DFT results

Task: estimate the rev-vdW-DF2 result for Bi<sub>4</sub>AsTe<sub>7</sub> (P-3m1, no. 164).
Answer: formation energy from the elements -0.14 eV per atom

Task: estimate the r2SCAN meta-GGA result for Sr<sub>3</sub>Al<sub>2</sub>Ge<sub>4</sub> (C2/m, no. 12).
Answer: formation energy from the elements -0.59 eV per atom

Task: estimate the r2SCAN meta-GGA result for Sr<sub>2</sub>NiTaO<sub>6</sub> (I4/m, no. 87).
Answer: formation energy from the elements -2.75 eV per atom

Q: What does r2SCAN meta-GGA give for Ga4AsP3 (P-43m)?
A: The formation energy from the elements is -0.50 eV per atom.